According to r²SCAN+rVV10, a slab model of the tetragonal HfO2 (101) surface (P42/nmc, free-standing, 6 cation layers) (indexed on a 3.6 × 3.6 × 5.2 Å cell, with 2 H2O taken up on each face, doped with 1 La for Hf and 1 interstitial H per 45 Å² cell, dopants in the second cation layer at the face with the lower vacuum level before doping) (remark: not checked against measurements; the doped film is only metastable) has an average effective coordination number of La of 7.7, an average nearest-neighbor bond length of La of 2.450 angstrom, a mean La Bader charge of 2.17 e, a minimum separation d_min between lanthanum and hydrogen atoms of 4.22 angstrom and an avg. bond-vector change (far from dopants) of 0.14 angstrom. At the r²SCAN+rVV10 level, a free-standing (-111) film of 6 cation layers cut from monoclinic (P21/c) ZrO2 (with 2 H2O taken up on each face, doped with 2 La for Zr and 1 O vacancy per 44 Å² cell, dopants in the outermost cation layer) (remark: not checked against measurements; includes a lasting rearrangement of the host) shows an average effective coordination number of La of 5.9, an average nearest-neighbor bond length of La of 2.400 angstrom, a mean La Bader charge of 2.16 e, a nearest-neighbor La–La distance of 3.65 angstrom, a minimum distance between La and the oxygen vacancy of 3.54 angstrom and an avg. bond-vector change (far from dopants) of 0.01 angstrom.